DFT results

crystal, symmetry, case, functional, cohesion energy [eV per atom], experiment
dicobalt silicide, "Pnma, #62", -, DFT-r2SCAN, 5.02, -
SrAuSi3, "I4mm, #107", -, r2SCAN+rVV10, 4.43, -
CeRu2Si2, "I4/mmm, #139", -, DFT-r2SCAN, 6.12, -
pyrite FeS2, Pa-3, on the r2SCAN structure, RPA, 3.80, "cohesive energy 1152.1 kJ/mol (298.15 K, atomisation enthalpy at 298 K)"
calcium hexaboride, "Pm-3m, #221", -, DFT-r2SCAN, 6.06, -
rhombohedral Sb, R-3m, -, DFT-r2SCAN, 2.55, cohesive energy 62 kcal/mol
gold monoselenide, "C2/m, #12", -, DFT-r2SCAN, 3.11, -
Na2O2, P-62m, -, r2SCAN+rVV10, 3.23, -
spinel tin nitride, -, -, DFT-r2SCAN, 4.05, -
Li2PbGeS4, "I-42m, #121", -, DFT-r2SCAN, 3.66, -
SbSeI, Pnma, -, r2SCAN+rVV10, 2.68, -
Cs2Hg3S4, "Ibam, #72", -, DFT-r2SCAN, 2.35, -